First-principles data

the aqueous cleavage of the Ge-O bond of GeH(GeH3)2-OH (a cluster model of germanium) by H3PO4, 3 further explicit waters, etchant at 1 mol/L, associative path by r2SCAN-D4/SMD//B3LYP-D4 (remark: this method missed its lab check; rough, as its top isn't a saddle) => log10 of the Eyring rate constant per bond (s⁻¹) at 25 °C and 1 M etchant 3.6
water-phase oxidation of Si-Si in the silicon model cluster SiF₃-SiH₃ by H₂O₂ with the F⁻ anion, 3 extra waters included explicitly, relative to the preassociated etchant at 1 M, multistep oxidation path by PBE0-D3(BJ)/SMD//B3LYP-D4 (remark: this method missed its lab check; the change with temperature is unreliable) => log10(k_Eyring/s⁻¹) per bond at 80 °C with 1 mol/L pre-associated etchant 4.8